r2SCAN+rVV10 gives C₁₁H₈N₂ (Fdd2, No. 43) a NN C–H separation of 1.08 Å, a NN C–N separation of 1.16 Å and a C–C nearest-neighbor distance of 1.37 Å. r2SCAN meta-GGA predicts that NiLa₂ (P6̄2m, No. 189) has a NN La–Ni separation of 2.67 Å. r2SCAN meta-GGA gives Pa₂CoS₆ (P2₁/c, No. 14) a NN Co–S separation of 2.27 Å and a NN Pa–S separation of 2.64 Å. r2SCAN meta-GGA gives PuRb₂Cs₃F₉ (P3̄m1, No. 164) a NN Pu–F separation of 2.16 Å, a NN Rb–F separation of 2.67 Å and a NN Cs–F separation of 2.86 Å. r2SCAN+U gives MnCuO₃F (C2/m, No. 12) a NN Mn–F separation of 1.84 Å and a NN Cu–O separation of 1.85 Å. r2SCAN+rVV10 gives C₆H₁₀N₃O₁₁P₂Tb (C2/c, No. 15) a NN Tb–O separation of 2.26 Å. r2SCAN meta-GGA gives Cr3Pd12Ag (P4/mmm) a NN Cr–Pd separation of 2.72 Å, a Pd–Pd nearest-neighbor distance of 2.74 Å and a NN Pd–Ag separation of 2.76 Å. r2SCAN meta-GGA predicts that Ta₃Hf₂Si₄ (P2₁/c, No. 14) has a Si–Si nearest-neighbor distance of 2.41 Å, a NN Ta–Si separation of 2.53 Å and a NN Hf–Si separation of 2.72 Å. r2SCAN meta-GGA gives PtBa₂ (Fm3̄m, No. 225) a NN Ba–Pt separation of 3.32 Å. r2SCAN+rVV10 gives CaK₂Cl₄ (Pbam, No. 55) a NN Ca–Cl separation of 2.68 Å and a NN K–Cl separation of 3.06 Å. r2SCAN meta-GGA gives Zn₃Ca₅ (I4/mcm, No. 140) a Zn–Zn nearest-neighbor distance of 2.49 Å and a NN Ca–Zn separation of 3.14 Å. r2SCAN meta-GGA predicts that V₁₁Ti₂ (R3̄m, No. 166) has a V–V nearest-neighbor distance of 2.40 Å and a Ti–Ti nearest-neighbor distance of 2.81 Å.